We ran DFT (r2SCAN) on LuSiO3 (P41212) and found that its cell volume per atom is 12.2 A^3/atom. We ran DFT (r2SCAN) on the gold titanium nitride Au3Ti8N6 (P63/mmc) and found that its cell volume per atom is 11.8 A^3/atom.